monoclinic HfO2 (P21/c), In on Hf's site next to Ta on Hf's site, in its lowest form at each charge / DD-r2SCAN (remark: not checked against measurements) / charge-state -1 relaxation volume, Fermi level pinned to the valence band edge 3.0 Å³ / relaxation volume at charge -1, Fermi level at the bottom of the conduction band 1.8 Å³
indium gallium oxide (amorphous, 2 In per 1 Ga), O atom (neighbours Ga at 2.10 Å (which has 5 O), In at 2.13 Å (6 O), In at 2.15 Å (6 O), In at 2.22 Å (6 O)), non-defective cell, melt-quench realization 5, spectrum broadened by 1 eV, photon energies calibrated using the experimental ZnO peak / LAK with a full core hole on r2SCAN geometries (remark: such values missed their lab check; a learned potential made the glass) / X-ray absorption onset E_onset at the O K edge (0.25 Mb criterion) 531.94 eV / intensity-weighted mean energy of the O K-edge absorption (528–548 eV) 538.44 eV / O K-edge NEXAFS peak position (1st of 3) 533.9 eV / hν at the 2nd of 3 O K-edge absorption maxima 536.6 eV / energy of the 3rd of 3 absorption maxima at the oxygen K edge 539.3 eV